First-principles data

compound  system  functional  remark  core-level C 1s binding energy (from the vacuum level of the adsorbate-free surface, calibrated to one measured line) [eV]
α-cristobalite SiO2(101) with 4.9 Q³ silanols/nm²  C atom (in C13H17Hf; bonded to 3 C and Hf; one of 2 alike) of the adsorbed product of the step O-H* + Hf(MeCp)2Me(OMe) → O-Hf(MeCp)2Me* + MeOH, adsorbate coverage of 0.61 per nm²  r2SCAN ΔSCF on r2SCAN+rVV10 geometries  its lab check passed, but had no case like this; the product may have lower forms  290.24